{"formula": "AlSc3O", "sg": "P6_3/mmc, No. 194", "xc": "r²SCAN", "average QTAIM charge of Sc [e]": 1.31, "average QTAIM charge of Al [e]": -2.34, "average QTAIM charge of O [e]": -1.51}